Calculated properties

[GGA-PBEsol] ZrV2Ge2 [P4/mbm]: ΔHf = -0.43 eV atom⁻¹
[HSE06] Cs₂UBr₆ (dicesium uranium hexabromide) [Fm3̄m, #225], (111) face, 6.4 Å slab: maximum local spin moment = 2.046 Bohr magnetons
[GGA-PBEsol] SrRuPF [P4/nmm], (100) surface, 10.0 Å film: specific surface energy = 1.35 J/m²
[LDA] H₂HfTe [R3m, #160], (112̄0) face, 10.6 Å slab: ionization potential = 5.00 eV
[SOGGA] Al₄Cu₄La₃ [I4̄2m, #121], point defect Au(Cu), 1 in every 12 substituted (remark: doubtful: it includes the strain energy of another functional's geometry): substitution energy = -1.04 eV
[PET-OMAD-S (machine-learned potential)] Al₆CuPt [Pmmm, #47]: bulk modulus B = 104 GPa
[r²SCAN] KRhF6 [R-3], (11-20) surface, 11.2 Å film: mean nearest-neighbour distance = 1.975 angstrom, geometric slab thickness excluding atomic radii = 10.52 angstrom, minimum nearest-neighbour distance = 1.833 angstrom
[r²SCAN] cubic antiperovskite BiNSr₃, point defect Ge(N), 1 in every 7 substituted: lattice parameter a = 5.316 angstrom, average nearest-neighbor distance at the 6-coordinate dopant site = 2.894 angstrom, change in average atomic volume = 5.416 %
[r²SCAN] BaCu₂InS₂Se₂ [Fmm2, #42]: near-Fermi-level density of states (DOS, window half-width ≈ 0.4 eV) = 0.336 states/eV per atom, ΔE_mix vs. I4̄2m BaCu₂InS₄ and I4̄2m BaCu₂InSe₄ = 11.78 meV atom⁻¹
[r²SCAN] O₂PdRb₂ [Immm, #71], point defect F(O), 1 in every 14 substituted: substitution energy = -0.79 eV
[r²SCAN] perovskite YGaO3 [Pnma], Sr substituting for Y, 1 in 8: net magnetic moment of the simulation cell (spin only) = 1 Bohr magnetons, maximum local spin moment = 0.183 Bohr magnetons
[PBEsol+SOC] Mo2CoNi [I4/mmm], (100) surface, 3.7 Å film: maximum local spin moment = 0.000 Bohr magnetons
[HSE03] MoNi5 [Cmmm], Pt substituting for Ni (site 3 of 3), 1 in 30: near-Fermi-level density of states (DOS, window half-width ≈ 0.4 eV) = 0.668 states/eV per atom
[PET-OMAD-S (machine-learned potential)] La3Pd2CuIn3 [P31m], neutral Pd-on-In antisite, 27-atom cell, from the pure elements: energy of formation = 0.03 eV
[GGA-PBEsol] CaYZn4 [Immm], (100) surface, 8.8 Å film: specific surface energy = 1.23 J/m²
[GGA-PBEsol] Al₅Mo₂Ni [P4/mmm, #123], point defect v(Ni)[0], cell size N_atoms = 32: near-Fermi-level density of states (DOS, window half-width ≈ 0.4 eV) = 0.589 states/eV per atom, spin polarization near EF = -13.90 %, net magnetic moment of the simulation cell (spin only) = 1.479 Bohr magnetons, maximum local spin moment = 0.369 Bohr magnetons
[r²SCAN+D4] ordered GaSe₀.₅S₀.₅ [P2/m, #10]: directional harmonic mean hole mass ⟨1/mh*⟩⁻¹ = 0.385 m₀
[r²SCAN] AlLaZn [Pnma, #62]: near-Fermi-level density of states (DOS, window half-width ≈ 0.4 eV) = 0.487 states/eV per atom
[PET-OMat-S (machine-learned potential)] Sr4CdInAg8Ga6 [I-42m]: ΔHf = -0.29 eV atom⁻¹
[PET-OMat-S (machine-learned potential)] Ca₂CuNiSn₄ [Amm2, #38], (110) face, 7.8 Å slab: specific surface energy = 0.63 J/m²
[PBEsol+U] AuF₅Mg [P1̄, #2], point defect In(Mg), 1 in every 4 substituted: net magnetic moment of the simulation cell (spin only) = 1 Bohr magnetons, maximum local spin moment = 0.558 Bohr magnetons
[LDA] B₂Fe₂N₃Y₃ [I4/mmm, #139], (100) face, 5.1 Å slab: vacuum work function = 3.13 eV
[GGA-PBEsol] Ag₂BBaSe₄ [I4̄2m, #121], point defect Al(B), 1 in every 4 substituted: near-Fermi-level density of states (DOS, window half-width ≈ 0.4 eV) = 0.330 states/eV per atom
[MS-B86bl] Mg₃PdZn [C2/m, #12]: near-Fermi-level density of states (DOS, window half-width ≈ 0.2 eV) = 0.292 states/eV per atom